Calculated properties

Formula & Space group & System & Theory & Remark & Result \\
\hline
BaAgAlH$_6$ & F$\bar{4}$3m & - & DFT (PBEsol) & - & density of states within about 0.4 eV of the Fermi energy 0.069 states/eV per atom \\
Pd$_4$In$_3$Al & P4/mmm & - & r2SCAN+SOC & doubtful & density of states within about 0.4 eV of the Fermi energy 0.291 states/eV per atom \\
PdCu$_4$ & C2/m & Au substitutional on Pd, site fraction 1/6 & r2SCAN+rVV10 & - & density of states within about 0.4 eV of the Fermi energy 0.300 states/eV per atom \\
MgYZn & P31m & Al substitutional on Mg, site fraction 1/9 & r2SCAN meta-GGA & - & density of states within about 0.4 eV of the Fermi energy 0.617 states/eV per atom \\
Nb$_7$Mo & P4/mmm & - & DFT (PBEsol) & - & density of states within about 0.4 eV of the Fermi energy 1.231 states/eV per atom \\
TaMo$_{11}$Ir$_4$ & P1 & dopant pair: middle & r2SCAN+rVV10 & - & density of states within about 0.4 eV of the Fermi energy 0.964 states/eV per atom \\
CaLaAuCu & F$\bar{4}$3m & neutral vacancy on the Au sublattice, 32-atom host supercell & HSE06 hybrid DFT & - & density of states within about 0.4 eV of the Fermi energy 0.581 states/eV per atom \\
ScCo$_2$NiC & P4/mmm & neutral antisite Sc on the Ni sublattice, 30-atom host supercell & DFT-LDA & - & density of states within about 0.4 eV of the Fermi energy 0.582 states/eV per atom \\
Ca2RhN2 & I4/mmm & neutral H interstitial, 25-atom cell & HISS & doubtful: the cells may be in different spin or electronic states, so their differences needn't come from the stated change & density of states within about 0.4 eV of the Fermi energy 0.324 states/eV per atom \\
D88 Ti$_5$Si$_3$ & - & Pb substitutional on Ti (8-fold site), site fraction 1/30 & r2SCAN+SOC & - & density of states within about 0.4 eV of the Fermi energy 0.675 states/eV per atom \\
ZrNb3Al2C2 & P3m1 & B substituting for C (next to 3 Nb and 3 Zr), 1 in 8 & r2SCAN+D3(BJ) & - & density of states within about 0.4 eV of the Fermi energy 0.337 states/eV per atom \\
LaPt$_4$Zn & Cmmm & - & DFT (PBEsol) & - & density of states within about 0.4 eV of the Fermi energy 0.427 states/eV per atom \\
BaSr$_3$Pt$_4$In$_8$ & Cm & - & DFT (PBEsol) & - & density of states within about 0.4 eV of the Fermi energy 0.422 states/eV per atom; mixing energy relative to BaPtIn$_2$ and SrPtIn$_2$ in the Cmcm structure 3.457 meV/atom \\
Ba$_2$Au$_3$Si & Pmm2 & neutral vacancy on the Au sublattice (next to 2 Si), 24-atom host supercell & HSE06 hybrid DFT & - & density of states within about 0.4 eV of the Fermi energy 0.475 states/eV per atom \\
RuRhCo$_3$ & Cm & - & WC & - & density of states within about 0.4 eV of the Fermi energy 1.585 states/eV per atom; spin polarization near the Fermi level -15.68 %; maximum site-projected spin moment 1.388 Bohr magnetons \\
Ni$_7$Al & Fm$\bar{3}$m & - & DFT (PBEsol) & - & density of states within about 0.4 eV of the Fermi energy 1.288 states/eV per atom; spin polarization near the Fermi level -36.65 %; maximum site-projected spin moment 0.455 Bohr magnetons \\
PtPd & P-6m2 & neutral Pd-on-Pt antisite, 36-atom cell & r2SCAN meta-GGA & - & density of states within about 0.4 eV of the Fermi energy 1.658 states/eV per atom \\
Ni$_6$InSb & P$\bar{6}$m2 & neutral vacancy on the Ni sublattice (site 2 of 2), 24-atom host supercell & HSEsol & - & density of states within about 0.4 eV of the Fermi energy 0.469 states/eV per atom \\
Ti2RuAl3 & P63/mmc & - & optPBE-vdW & - & density of states within about 0.4 eV of the Fermi energy 0.948 states/eV per atom \\
Ag$_4$Cu$_3$Al & R3m & Pd substitutional on Ag (site 1 of 4), site fraction 1/16 & DFT (PBEsol) & - & density of states within about 0.4 eV of the Fermi energy 0.282 states/eV per atom \\
NiV$_2$Se$_6$ & C2/m & As substitutional on Se (site 2 of 3), site fraction 1/18 & BEEF-vdW & - & density of states within about 0.4 eV of the Fermi energy 0.421 states/eV per atom \\
Au$_3$Ag$_3$Ga & P6$_3$/m & - & DFT (PBEsol) & - & density of states within about 0.4 eV of the Fermi energy 0.283 states/eV per atom; G$_{VRH}$ 25.13 GPa; Young's modulus (Voigt–Reuss–Hill average) 70.99 GPa; single-crystal elastic constant C11 173.6 GPa; single-crystal elastic constant C12 130.7 GPa; single-crystal elastic constant C13 103.4 GPa \\
Ca$_4$Nb$_4$SnGe$_3$ & Amm2 & - & DFT (PBEsol) & - & density of states within about 0.4 eV of the Fermi energy 0.597 states/eV per atom; frequency of the highest optical mode at Γ in the computed cell 251.7 cm⁻¹; mixing energy relative to CaNbGe and CaNbSn in the I4/mmm structure 10.94 meV/atom \\
CsCl-type MnPd & - & Sb substitutional on Mn, site fraction 1/16 & DFT (PBEsol) & - & density of states within about 0.4 eV of the Fermi energy 0.608 states/eV per atom; spin polarization near the Fermi level -1.83 %; total magnetic moment per cell 3.489 Bohr magnetons; maximum site-projected spin moment 3.905 Bohr magnetons \\